A surface O atom (bonded to 3 Hf, and to Si of the adsorbate; 1.0 Å below the adsorbate-free surface's top heavy atom) beside intact adsorbed SiH2(NHtBu)2 on hydroxyl-covered monoclinic HfO2(-111) with OH densities of 2.3 nm⁻² (terminal) and 2.3 nm⁻² (bridging) (adsorbed at a surface density of 0.76 × 10¹⁴ per cm²) was studied in r2SCAN ΔSCF on r2SCAN+rVV10 geometries (remark: its lab check passed, but had no case like this), where its core-level O 1s binding energy (from the vacuum level of the adsorbate-free surface, calibrated to one measured line) equals 536.02 eV, its core-level O 1s binding-energy shift (relative to the substrate's own line) equals 0.82 eV, its initial-state part of the O 1s shift (relative to the substrate's own line) equals 0.47 eV and its final-state (screening) part of the O 1s shift (relative to the substrate's own line) equals 0.35 eV.
Within RPBE ΔSCF on r2SCAN+rVV10 geometries, an O atom (in OH; bonded to H, and to 3 Mo of the surface) of the adsorbed product of the step H2O → OH* + H* (H2O dissociates at a bond to H) on Mo(110) with half a monolayer of O adsorbed at three-fold hollows in a (2×1) pattern (adsorbed at a surface density of 0.89 × 10¹⁴ per cm²) (remark: the product may have lower forms) is found to have a core-level O 1s binding energy (from the Fermi level, calibrated to one measured line) of 532.09 eV.
A surface O atom (bonded to Si, and to Ga of the adsorbate; accepting an H bond from O; 0.4 Å below the adsorbate-free surface's top heavy atom) beside reacted Ga(NMe2)3 (turned into C6H19GaN3 (with H from the slab, on O)) on α-cristobalite SiO2(101) surface with 4.9 single silanol groups per nm² (adsorbed at a surface density of 0.61 × 10¹⁴ per cm²) was studied in HSE06 ΔSCF on r2SCAN+rVV10 geometries (remark: its lab check passed, but had no case like this; other products may be lower), where its core-level O 1s binding energy (from the vacuum level of the adsorbate-free surface, calibrated to one measured line) equals 536.83 eV and its core-level O 1s binding-energy shift (relative to the substrate's own line) equals -1.12 eV.
A surface O atom (bonded to 2 H and In; donating an H bond to Cl, donating an H bond to O; 0.3 Å above the adsorbate-free surface's top heavy atom) beside intact adsorbed ZrCl4 on amorphous InGaZnO4 with a surface OH density of 6.9 nm⁻² (adsorbed at a surface density of 0.86 × 10¹⁴ per cm²) was studied in PBEsol ΔSCF on r2SCAN+rVV10 geometries (remark: its lab check passed, but had no case like this; one small patch, and a learned potential made the glass; the surface is metastable, as it has a lower form; a bond of the surface opens), where its core-level O 1s binding energy (from the vacuum level of the adsorbate-free surface, calibrated to one measured line) equals 537.62 eV and its core-level O 1s binding-energy shift (relative to the substrate's own line) equals 2.97 eV.
A surface O atom (bonded to H and Al, and to Ti of the adsorbate; donating 2 H bonds to O; 0.2 Å above the adsorbate-free surface's top heavy atom) beside intact adsorbed TiF4 on hydroxyl-covered (0001) face of alpha-Al2O3 bearing 15.3 bridged OH groups per square nanometre (adsorbed at a surface density of 0.73 × 10¹⁴ per cm²) was studied in r2SCAN ΔSCF on r2SCAN+rVV10 geometries (remark: its lab check passed, but had no case like this), where its core-level O 1s binding energy (from the vacuum level of the adsorbate-free surface, calibrated to one measured line) equals 536.59 eV, its core-level O 1s binding-energy shift (relative to the substrate's own line) equals 2.35 eV, its initial-state part of the O 1s shift (relative to the substrate's own line) equals 2.20 eV and its final-state (screening) part of the O 1s shift (relative to the substrate's own line) equals 0.15 eV.
Within PBEsol ΔSCF on r2SCAN+rVV10 geometries, a surface O atom (bonded to 3 Zn, and to Si of the adsorbate; 0.2 Å above the adsorbate-free surface's top heavy atom) beside the adsorbed product of the step SiMe3(NMe2) → SiMe3* + NMe2* on bare (10-10) facet of hexagonal wurtzite ZnO (adsorbed at a surface density of 0.75 × 10¹⁴ per cm²) (remark: its lab check passed, but had no case like this; the product may have lower forms) is found to have a core-level O 1s binding energy (from the vacuum level of the adsorbate-free surface, calibrated to one measured line) of 536.58 eV and a core-level O 1s binding-energy shift (relative to the substrate's own line) of 0.96 eV.
Within HSE06 ΔSCF on r2SCAN+rVV10 geometries, a surface O atom (bonded to 2 Zr, and to Hf of the adsorbate; 0.1 Å above the adsorbate-free surface's top heavy atom) beside the adsorbed product of the step HfCl4 → HfCl3* + Cl* on pristine monoclinic ZrO2(-111) (adsorbed at a surface density of 0.75 × 10¹⁴ per cm²) (remark: its lab check passed, but had no case like this; the product may have lower forms) is found to have a core-level O 1s binding energy (from the vacuum level of the adsorbate-free surface, calibrated to one measured line) of 535.43 eV and a core-level O 1s binding-energy shift (relative to the substrate's own line) of 0.25 eV.
An O atom (bonded to H and C, and to Al of the surface) of intact adsorbed acetylacetone (enol) on bare AlN (10-10) substrate (adsorbed at a surface density of 1.08 × 10¹⁴ per cm²) was studied in PBEsol ΔSCF on r2SCAN+rVV10 geometries (remark: its lab check passed, but had no case like this; at best metastable, as a reacted form is lower), where its core-level O 1s binding energy (from the vacuum level of the adsorbate-free surface, calibrated to one measured line) equals 538.89 eV.
An O atom (bonded to C, and to Si of the surface) of intact adsorbed EtCOOH on clean Si(100)-p(2×2) with buckled dimers (adsorbed at a surface density of 0.85 × 10¹⁴ per cm²) was studied in r2SCAN ΔSCF on r2SCAN+rVV10 geometries, where its core-level O 1s binding energy (from the vacuum level of the adsorbate-free surface, calibrated to one measured line) equals 536.13 eV.
An O atom (bonded to Mo, and to Al of the surface; one of 2 alike) of intact adsorbed MoO2Cl2 on clean Al(111) surface (adsorbed at a surface density of 0.91 × 10¹⁴ per cm²) was studied in PBEsol ΔSCF on r2SCAN+rVV10 geometries (remark: its lab check passed, but had no case like this; partly dissociated, with a bond stretched by over 18%; at best metastable, as a reacted form is lower), where its core-level O 1s binding energy (from the Fermi level, calibrated to one measured line) equals 529.74 eV.
A surface O atom (bonded to 3 Ir, and to W of the adsorbate; 0.1 Å above the adsorbate-free surface's top heavy atom) beside reacted W(CO)6 (split into C4O4W (on Ir and O) and 2 × CO (on Ir)) on Ir(111), with a quarter layer of O in fcc hollows (2×2) (coverage 0.98 per nm²) was studied in PBEsol ΔSCF on r2SCAN+rVV10 geometries (remark: its lab check passed, but had no case like this; other products may be lower), where its core-level O 1s binding energy (from the Fermi level, calibrated to one measured line) equals 530.55 eV.
bare Cu2O(111) was studied in HSE06 ΔSCF on r2SCAN+rVV10 geometries (remark: its lab check passed, but had no case like this; another termination may be more stable; the surface is metastable, as it has a lower form), where its core-level O 1s binding energy (interior line, about 4 Å deep, from the vacuum level, calibrated to one measured line) equals 535.67 eV.
Within PBEsol ΔSCF on r2SCAN+rVV10 geometries, a surface O atom (bonded to In, and to Mo of the adsorbate; 1.0 Å above the adsorbate-free surface's top heavy atom) beside reacted MoO2Cl2 (split into ClMoO2 (on In and O) and Cl (on In)) on bare (111) surface of cubic bixbyite In2O3 (adsorbed at a surface density of 0.56 × 10¹⁴ per cm²) (remark: its lab check passed, but had no case like this; other products may be lower) is found to have a core-level O 1s binding energy (from the vacuum level of the adsorbate-free surface, calibrated to one measured line) of 536.52 eV and a core-level O 1s binding-energy shift (relative to the substrate's own line) of 1.42 eV.